First-principles data

band alignment in G0W0 (on r2SCAN's bands) predicts that the (100) facet of monoclinic Sn2Te5 [C2/m, #12] has an IP (G0W0) of 5.04 eV and a G0W0 electron affinity of the most stable surface of 4.57 eV.
band alignment in G0W0 (on r2SCAN's bands) gives the (100) facet of B1 PbS an IP (G0W0) of 4.83 eV and a G0W0 electron affinity of the most stable surface of 3.91 eV. In the lab, PbS (Fm-3m) shows an ionisation energy of 5 eV (photoemission threshold) and an electron affinity of 4.6 eV (300 K).
band alignment in G0W0 (on r2SCAN's bands) predicts that the (110) facet of ZB AsGa has an IP (G0W0) of 5.74 eV, an E_vac − E_CBM (G_0W_0) of 4.16 eV, a G0W0 driving force for photocatalytic hydrogen evolution at pH 7 of -0.14 eV, a G0W0 driving force for oxygen evolution at pH 7 of 0.48 eV and a limiting driving force for water splitting at pH 7 on the most stable surface (G0W0) of -0.14 eV. Experimentally, it has an ionisation energy of 5.4 eV (single crystal, (110) face, cleaved surface, photoelectric yield spectra) and an electron affinity of 4.07 eV (single crystal, (110) face, photoelectric threshold minus gap).
band alignment in G0W0 (on r2SCAN's bands) gives the (110) facet of orthorhombic Mg2O3Zn [Cmc21, #36] (atoms: as cut) an IP (G0W0) of 7.38 eV and an E_vac − E_CBM (G_0W_0) of 2.03 eV.
band alignment in G0W0 (on r2SCAN's bands) predicts that the (110) facet of chalcopyrite As2BeSi has an IP (G0W0) of 6.10 eV and a G0W0 electron affinity of the most stable surface of 4.17 eV.
band alignment in G0W0 (on r2SCAN's bands) predicts that the (010) facet of orthorhombic Be2HgSe3 [Fdd2, #43] has an IP (G0W0) of 6.77 eV and a G0W0 electron affinity of the most stable surface of 3.90 eV.
band alignment in G0W0 (on r2SCAN's bands) predicts that the (10-14) surface of RbBiTe2 [R-3m] (atoms: as cut) has an IP (G0W0) of 5.75 eV and an E_vac − E_CBM (G_0W_0) of 3.98 eV.
band alignment in G0W0 (on r2SCAN's bands) gives the (001) facet of tetragonal MgNaSb [P4/nmm, #129] an IP (G0W0) of 3.91 eV and a G0W0 electron affinity of the most stable surface of 1.84 eV.